* clean W(110), reaction OctPO3H2 → C8H18O3P* + H* (by O-H scission; OctPO3H2 = octylphosphonic acid), A = 1.48 nm² per cell: r2SCAN+rVV10 (remark: crowded by its periodic images) q_Bader of the reacting W atom at the transition state 0.10 e, q_Bader of the reacting O atom at the transition state -1.45 e, q_Bader of the reacting H atom at the transition state 0.32 e